Calculated properties

formula  symmetry  functional  result
C16H12ClFO2S  P-1  r2SCAN+rVV10  occupation n_2p per C atom 2.8; DOS-weighted average of E − E_VBM over occupied C 2p states -5.12 eV; occupation n_1s per H atom 0.7; DOS-weighted average of E − E_VBM over occupied H 1s states -5.77 eV; occupation n_2p per O atom 4.5; DOS-weighted average of E − E_VBM over occupied O 2p states -4.18 eV
Ni₂FeTe₂  #11  r2SCAN meta-GGA  occupation n_5p per Te atom 4.4; tellurium 5p band centre (filled states only, Fermi level at zero) -4.40 eV
Ba₂Rh₃PdSb₄  #115  r2SCAN meta-GGA  occupation n_5s per Sb atom 1.6; antimony 5s band centre (filled states only, Fermi level at zero) -9.75 eV; occupation n_5p per Sb atom 3.6; antimony 5p band centre (filled states only, Fermi level at zero) -3.29 eV
SrPtUO6  P-31c  r2SCAN meta-GGA  occupation n_2p per O atom 4.7; DOS-weighted average of E − E_VBM over occupied O 2p states -3.09 eV
orthorhombic copper(II) tantalate  -  r2SCAN+U  occupation n_3d per Cu atom 9.2; DOS-weighted average of E − E_VBM over occupied Cu 3d states -3.42 eV; occupation n_5d per Ta atom 2.3; DOS-weighted average of E − E_VBM over occupied Ta 5d states -4.05 eV; occupation n_2p per O atom 4.9; DOS-weighted average of E − E_VBM over occupied O 2p states -2.76 eV
Ag2Cr3NbS8  P2221  r2SCAN meta-GGA  occupation n_4d per Ag atom 9.7; DOS-weighted average of E − E_VBM over occupied Ag 4d states -3.74 eV; occupation n_3d per Cr atom 4.7; DOS-weighted average of E − E_VBM over occupied Cr 3d states -2.41 eV; occupation n_4d per Nb atom 3.7; occupation n_3p per S atom 4.7
NbPtCu4  F-43m  r2SCAN meta-GGA  occupation n_4d per Nb atom 4.4; niobium 4d band centre (filled states only, Fermi level at zero) -3.01 eV; occupation n_5d per Pt atom 9.0; platinum 5d band centre (filled states only, Fermi level at zero) -3.77 eV; occupation n_3d per Cu atom 9.7; copper 3d band centre (filled states only, Fermi level at zero) -3.39 eV
BiOs₂O₆  #15  r2SCAN meta-GGA  occupation n_2p per O atom 4.9; oxygen 2p band centre (filled states only, Fermi level at zero) -5.14 eV
Hf₂Zn  #140  r2SCAN meta-GGA  occupation n_5d per Hf atom 3.3; hafnium 5d band centre (filled states only, Fermi level at zero) -1.42 eV; occupation n_3d per Zn atom 9.9; zinc 3d band centre (filled states only, Fermi level at zero) -7.33 eV
LaMgAg₂Al  #119  r2SCAN meta-GGA  occupation n_3p per Al atom 2.8; aluminum 3p band centre (filled states only, Fermi level at zero) -2.30 eV
Na₂CeI₆  #148  r2SCAN+rVV10  occupation n_5d per Ce atom 2.1; occupation n_4f per Ce atom 1.1; DOS-weighted average of E − E_VBM over occupied Ce 4f states -0.50 eV; occupation n_5p per I atom 5.3; DOS-weighted average of E − E_VBM over occupied I 5p states -1.06 eV
Sc₂PdIn  #123  r2SCAN meta-GGA  occupation n_3d per Sc atom 1.8; scandium 3d band centre (filled states only, Fermi level at zero) -2.08 eV; occupation n_4d per Pd atom 9.3; palladium 4d band centre (filled states only, Fermi level at zero) -3.71 eV; occupation n_5s per In atom 1.2; indium 5s band centre (filled states only, Fermi level at zero) -5.91 eV
CaIrZnAl  Cmc21  r2SCAN meta-GGA  occupation n_5d per Ir atom 8.5; iridium 5d band centre (filled states only, Fermi level at zero) -2.62 eV; occupation n_3d per Zn atom 10; zinc 3d band centre (filled states only, Fermi level at zero) -7.26 eV; occupation n_3p per Al atom 2.6; aluminum 3p band centre (filled states only, Fermi level at zero) -3.05 eV
BaN  #65  r2SCAN+rVV10  occupation n_5p per Ba atom 6.0; barium 5p band centre (filled states only, Fermi level at zero) -13.87 eV; occupation n_2p per N atom 3.7; nitrogen 2p band centre (filled states only, Fermi level at zero) -5.26 eV
LaCu3Zn2  P6/mmm  r2SCAN meta-GGA  occupation n_5d per La atom 2.8; lanthanum 5d band centre (filled states only, Fermi level at zero) -2.31 eV; occupation n_4f per La atom 0.2; lanthanum 4f band centre (filled states only, Fermi level at zero) -2.02 eV; occupation n_3d per Cu atom 9.8; copper 3d band centre (filled states only, Fermi level at zero) -3.06 eV
Sr₃Pd₂Au₂Si₄  #71  r2SCAN meta-GGA  occupation n_4d per Pd atom 9.3; palladium 4d band centre (filled states only, Fermi level at zero) -3.85 eV; occupation n_5d per Au atom 9.7; gold 5d band centre (filled states only, Fermi level at zero) -5.27 eV; occupation n_3p per Si atom 3.3; silicon 3p band centre (filled states only, Fermi level at zero) -2.94 eV
CsHgN  #12  r2SCAN+rVV10  occupation n_5p per Cs atom 6.0; cesium 5p band centre (filled states only, Fermi level at zero) -10.35 eV; occupation n_5d per Hg atom 10; mercury 5d band centre (filled states only, Fermi level at zero) -7.63 eV; occupation n_2p per N atom 3.4; nitrogen 2p band centre (filled states only, Fermi level at zero) -7.87 eV
Zr₂TiNi₂Pd₂As₄  #6  r2SCAN meta-GGA  occupation n_4d per Pd atom 9.2; palladium 4d band centre (filled states only, Fermi level at zero) -3.70 eV; occupation n_4s per As atom 1.6; arsenic 4s band centre (filled states only, Fermi level at zero) -12.07 eV; occupation n_4p per As atom 3.8; arsenic 4p band centre (filled states only, Fermi level at zero) -4.22 eV
Hf₆C₃O₂N  #12  r2SCAN meta-GGA  occupation n_2p per N atom 4.1; nitrogen 2p band centre (filled states only, Fermi level at zero) -5.48 eV
Ti₂Rh  #63  r2SCAN meta-GGA  occupation n_3d per Ti atom 2.9; titanium 3d band centre (filled states only, Fermi level at zero) -1.86 eV; occupation n_4d per Rh atom 8.3; rhodium 4d band centre (filled states only, Fermi level at zero) -3.54 eV
W₆MoCr  #65  r2SCAN meta-GGA  occupation n_5d per W atom 4.9; tungsten 5d band centre (filled states only, Fermi level at zero) -3.16 eV; occupation n_4d per Mo atom 5.3; molybdenum 4d band centre (filled states only, Fermi level at zero) -3.11 eV; occupation n_3d per Cr atom 5.1; chromium 3d band centre (filled states only, Fermi level at zero) -2.18 eV
ZrCuGa  #194  r2SCAN meta-GGA  occupation n_4d per Zr atom 3.1; zirconium 4d band centre (filled states only, Fermi level at zero) -1.97 eV; occupation n_3d per Cu atom 9.6; copper 3d band centre (filled states only, Fermi level at zero) -3.29 eV; occupation n_4s per Ga atom 1.2; gallium 4s band centre (filled states only, Fermi level at zero) -6.78 eV
CsNaBa₂I₆  #146  r2SCAN+rVV10  occupation n_5p per Cs atom 6.0; DOS-weighted average of E − E_VBM over occupied Cs 5p states -6.94 eV; occupation n_5p per Ba atom 6.0; DOS-weighted average of E − E_VBM over occupied Ba 5p states -11.94 eV; occupation n_5p per I atom 5.8; DOS-weighted average of E − E_VBM over occupied I 5p states -0.71 eV
CaBi₇Ti₆O₂₄  #1  r2SCAN meta-GGA  occupation n_6s per Bi atom 1.7; DOS-weighted average of E − E_VBM over occupied Bi 6s states -8.39 eV; occupation n_6p per Bi atom 1.3; DOS-weighted average of E − E_VBM over occupied Bi 6p states -3.99 eV; occupation n_3d per Ti atom 2.0; DOS-weighted average of E − E_VBM over occupied Ti 3d states -3.49 eV
Cs₃Cm(PO₄)₂  #164  r2SCAN meta-GGA  occupation n_5p per Cs atom 5.9; DOS-weighted average of E − E_VBM over occupied Cs 5p states -7.21 eV; Cm 6d orbital occupancy per atom 1.2; center of gravity of occupied Cm 6d states relative to the valence band edge E_v -4.15 eV; Cm 5f orbital occupancy per atom 7.1; center of gravity of occupied Cm 5f states relative to the valence band edge E_v -0.74 eV
Ce₂HfNbN₅  #36  r2SCAN meta-GGA  occupation n_4d per Nb atom 2.9; niobium 4d band centre (filled states only, Fermi level at zero) -5.07 eV; occupation n_2p per N atom 4.0; nitrogen 2p band centre (filled states only, Fermi level at zero) -3.92 eV
La₃Ir₂Zn  #62  r2SCAN meta-GGA  occupation n_5d per La atom 2.2; lanthanum 5d band centre (filled states only, Fermi level at zero) -2.27 eV; occupation n_4f per La atom 0.2; lanthanum 4f band centre (filled states only, Fermi level at zero) -1.96 eV; occupation n_5d per Ir atom 8.1; iridium 5d band centre (filled states only, Fermi level at zero) -2.46 eV
C4H6O2S2  P-1  r2SCAN+rVV10  occupation n_3p per S atom 4.0; DOS-weighted average of E − E_VBM over occupied S 3p states -3.01 eV
C₅H₅Br₅  #14  r2SCAN+rVV10  occupation n_2p per C atom 3.0; occupation n_1s per H atom 0.7; DOS-weighted average of E − E_VBM over occupied H 1s states -5.85 eV; occupation n_4p per Br atom 5.1; DOS-weighted average of E − E_VBM over occupied Br 4p states -1.53 eV
C₁₂H₉N₂O₅PV  #11  r2SCAN+rVV10  occupation n_2p per C atom 2.6; DOS-weighted average of E − E_VBM over occupied C 2p states -6.06 eV; occupation n_3p per P atom 1.1; DOS-weighted average of E − E_VBM over occupied P 3p states -6.98 eV; occupation n_2p per O atom 4.9; DOS-weighted average of E − E_VBM over occupied O 2p states -4.50 eV
BaLa₂Te₃  #71  r2SCAN+rVV10  occupation n_5p per Ba atom 6.0; barium 5p band centre (filled states only, Fermi level at zero) -14.46 eV; occupation n_5d per La atom 2.2; occupation n_4f per La atom 0.2; lanthanum 4f band centre (filled states only, Fermi level at zero) -2.17 eV; occupation n_5s per Te atom 1.7
CaTi2Ir2  I4/mmm  r2SCAN meta-GGA  occupation n_3d per Ti atom 2.9; titanium 3d band centre (filled states only, Fermi level at zero) -2.34 eV; occupation n_5d per Ir atom 8.1; iridium 5d band centre (filled states only, Fermi level at zero) -3.22 eV